Formula; System; Functional; Remark; F-W bond distance [Å]; Length of the hydrogen bond accepted from oxygen, measured between H and the acceptor [Å]; Height relative to the topmost heavy atom of the surface before adsorption [Å]
dimer-reconstructed Si0.5Ge0.5(100) bearing OH on Si and H on Ge in all dimers, in an alternating left-right pattern along the row; "F atom (in F5W; bonded to W; accepting an H bond from O; one of 5 alike) of the adsorbed product of the step O-H* + WF6 → O-WF5* + HF, at a coverage of 0.82/nm²"; r2SCAN+rVV10; "one random arrangement of the alloy; the product may have lower forms"; 1.89; 2.17; 0.1